- monoclinic C6H6N2OS2 (P21): r²SCAN+rVV10 electron m* (∥ b) 8.8 m₀, effective electron mass at 9° to the a direction 12 m₀
- V3C (Pmmn): DFT (r2SCAN) real relative permittivity (n² − k²) at 633 nm 5.0, imaginary relative permittivity (2nk) at 633 nm 29
- orthorhombic C15H13Cl4N3Zn (Imm2): r²SCAN+rVV10 shifted to the HSE06 gap refractive index n_a at 589 nm 1.57, refractive index n along [010] at λ = 589 nm 2.02, refractive index for 589 nm light polarised parallel to the c-axis 1.95
- monoclinic Lu6Ge4O17 (P2/c): DFT (r2SCAN) effective mass of holes in the c direction 1.1 m₀, hole effective mass along a* 23 m₀